r²SCAN gives a two-dimensional crystal of TaW₂S₄Se₂ (space group Cm, monoclinic) (2 layers) an electronic density of states near the Fermi level (within about 0.2 eV) of 0.331 states/eV per atom.